| crystal | system | theory | remark | adsorption energy before reaction (negative if bound) [eV] | reaction energy (from the separated reactants to the separated products) [eV] | reaction energy (from the separated reactants to the adsorbed products, before desorption) [eV] | desorption energy of the gaseous product [eV] |
|---|---|---|---|---|---|---|---|
| silicon (100)-(2×1) surface passivated with one OH and one H per dimer, OH groups in a line on one side of the dimer row | reaction O-H* + SiH2(NEt2)2 → O-SiH2(NEt2)* + HNEt2 (first ligand exchange), A = 1.18 nm² per surface cell | ωB97M-V//r²SCAN+rVV10 with a CCSD(T) cluster correction | not checked against measurements | -0.88 | -0.94 | -1.46 | 0.52 |
| low-cristobalite SiO2(101) carrying 4.9 single (Q³) SiOH groups per 100 Å² | reaction O-H* + SiH3(NMe2) → O-SiH3* + HNMe2 (first ligand exchange), in-plane supercell area of 1.63 nm² | HSE06-D3(BJ)//r²SCAN+rVV10 with a ωB97M-V cluster correction | not checked against measurements | -0.71 | -0.68 | -1.43 | 0.74 |